Computed values

compound & system & method & remark & average effective coordination number of Ga & average length of the bonds formed by gallium [Å] & mean Bader charge q$_B$ of gallium [e] & shortest interatomic distance d(Ga–Ga) [Å] & minimum distance between Ga and the oxygen vacancy [Å] & average change in bond vectors far from the dopants [Å] \\
\hline
a free-standing (-111) film of 6 cation layers cut from monoclinic (P21/c) Hf0.5Zr0.5O2 & Hf and Zr in alternate planes, bare, doped with 2 Ga for Hf and 1 O vacancy per 44 Å² cell, dopants in the middle layers & r2SCAN+rVV10 & not checked against measurements & 4.65 & 1.941 & 1.94 & 3.50 & 2.22 & 0.06 \\